Calculated properties

When CdGa4As4S (space group R3m) (at 300 K) is calculated with DFT (r2SCAN), the 50% quantile of the κ_L-weighted phonon frequency distribution is 55 cm-1 and the 90% quantile of the κ_L-weighted phonon frequency distribution is 120 cm-1.
We ran HSE06+SOC on Y₄SnTe₄ (space group C2/m) and found that its undoped Seebeck coefficient at 300 K in the density-of-states scattering model is -1 uV/K, its undoped Seebeck coefficient at 600 K in the density-of-states scattering model is -1 uV/K and its undoped Seebeck coefficient at 900 K in the density-of-states scattering model is -8 uV/K.
We ran r²SCAN+rVV10 on SiTeS (space group P2₁/c) (T/K = 300) and found that its 50% quantile of the κ_L-weighted phonon frequency distribution is 30 cm-1 and its 90% quantile of the κ_L-weighted phonon frequency distribution is 336 cm-1.
When 2H-NbSe2 (space group P63/mmc) is calculated with r²SCAN+rVV10, the a-axis thermal pressure coefficient at 300 K is 1.5 MPa/K, the ∂P_b/∂T at constant strain at 300 K is 1.5 MPa/K and the c-axis thermal pressure coefficient at 300 K is 0.68 MPa/K.